Calculated properties

Crystal & Symmetry & System & Functional & Remark & Result \\
\hline
half-Heusler ZrRuSb (1 1 0) surface & - & 15.5 Å thick film & HISS & - & DOS within ~0.2 eV of EF 0.757 states/eV per atom \\
Y6SbP2Se3 & P-1, triclinic & Cl_P, 1 of 6 replaced & HISS & - & DOS within ~0.4 eV of EF 0.287 states/eV per atom \\
TiSn3SSe7 & P3m1, trigonal & Sc_Ti, 1 of 4 replaced & BEEF-vdW & doubtful: the moment doesn't fit the electron count, so bands are partly filled on this k-mesh & net spin magnetization integrated over the cell 0.556 μ_B; maximum spin magnetic moment on a single atom 0.052 μ_B \\
orthorhombic LaTiO3 & - & Ni_Ti, 1 of 8 replaced & r2SCAN+rVV10 & doubtful: the cell isn't fully relaxed & DOS within ~0.4 eV of EF 0.291 states/eV per atom; spin polarization near the Fermi level 63.72 %; net spin magnetization integrated over the cell 7.97 μ_B; maximum spin magnetic moment on a single atom 1.663 μ_B \\
AsP & - & Ge_As in a sheet, with 12.5% germanium & DFT-LDA & - & calculated largest gap near EF 0.806 eV; calculated energy gap between occupied and unoccupied states 0.311 eV \\
Mg3TaPd4 & P4/mmm, tetragonal & Hf_Ta, 1 of 4 replaced & GGA-PBEsol & - & DOS within ~0.4 eV of EF 0.424 states/eV per atom \\
YbCu2Si2 (1 0 0) surface & I4/mmm, tetragonal & 7.8 Å thick film & v2-sregTM & - & DOS within ~0.2 eV of EF 0.352 states/eV per atom \\
Ga3Al2P4Sb & Imm2 & - & BLYP & doubtful: it includes the strain energy of another functional's geometry & formation energy -0.47 eV per atom \\